Crystal, Space group, Functional, Result
ScHf2Al2, P4/mbm, r2SCAN meta-GGA, saturation magnetization 0.053 T; spin polarization ratio at the Fermi level 6 %
tetragonal Heusler Pt2MnGa, -, r2SCAN meta-GGA, saturation magnetization 0.87 T; spin polarization ratio at the Fermi level -18 %
Sc-V-Mn compound ScVMn4, R3m, r2SCAN meta-GGA, saturation magnetization 0.49 T; spin polarization ratio at the Fermi level 40 %
Sr3Fe2ZrO9 (strontium iron zirconium oxide), P-3m1, r2SCAN+U, saturation magnetization 0.51 T; spin polarization ratio at the Fermi level 100 %
NaPuCl5, C2/c, r2SCAN+U, saturation magnetization 0.23 T
Na3Pu2SnS6, C2/m, r2SCAN meta-GGA, saturation magnetization 0.37 T; spin polarization ratio at the Fermi level 100 %
CsK2NpO4 (cesium potassium neptunium oxide), C2/m, r2SCAN meta-GGA, saturation magnetization 0.14 T
Cu13Fe2Ge2S16, P-43m, r2SCAN meta-GGA, saturation magnetization 0.10 T; spin polarization ratio at the Fermi level 59 %
Yb5Ru19P12 (ytterbium ruthenium phosphide), P-62m, r2SCAN meta-GGA, saturation magnetization 0.062 T; spin polarization ratio at the Fermi level -42 %
ordered V3Sn0.25Ge0.75, Pmmm, r2SCAN meta-GGA, saturation magnetization 0.099 T; spin polarization ratio at the Fermi level -19 %
ScCr2S4 (scandium chromium sulfide), Imma, r2SCAN meta-GGA, saturation magnetization 0.63 T; spin polarization ratio at the Fermi level 100 %
La8RhPd2, C2/m, r2SCAN meta-GGA, saturation magnetization 0.021 T; spin polarization ratio at the Fermi level 1 %
Hf-Fe-Al compound Hf4Fe5Al, P4/mmm, r2SCAN meta-GGA, saturation magnetization 0.19 T; spin polarization ratio at the Fermi level -22 %
Mn-Co-Pd compound Mn2CoPd, P4/mmm, r2SCAN meta-GGA, saturation magnetization 2.01 T; spin polarization ratio at the Fermi level 23 %
YCu3Ni4O12, Im-3, r2SCAN+U, saturation magnetization 0.25 T; spin polarization ratio at the Fermi level 100 %
Cs4CrCl6, P4/mnc, r2SCAN+U+rVV10, saturation magnetization 0.12 T
V-Mo-Co compound VMoCo6, P4/mmm, r2SCAN meta-GGA, saturation magnetization 0.36 T; spin polarization ratio at the Fermi level -80 %
Ce2Y3PuS6 (cerium yttrium plutonium sulfide), C2/m, r2SCAN meta-GGA, saturation magnetization 0.34 T; spin polarization ratio at the Fermi level 23 %
NiSb3(PO4)6, R3, r2SCAN+U, saturation magnetization 0.080 T
Ni3Nb(PO4)4, Pm, r2SCAN+U, saturation magnetization 0.21 T; spin polarization ratio at the Fermi level 100 %
SrUTaO6, P-31c, r2SCAN+U, saturation magnetization 0.083 T
MgMnV2O6 (magnesium manganese vanadium oxide), C2/c, r2SCAN+U, saturation magnetization 0.71 T
Co2PaUO8 (cobalt protactinium uranium oxide), I-4m2, r2SCAN+U, saturation magnetization 0.074 T
Sr2CaAlSi2, Ibam, r2SCAN meta-GGA, saturation magnetization 0.049 T; spin polarization ratio at the Fermi level 16 %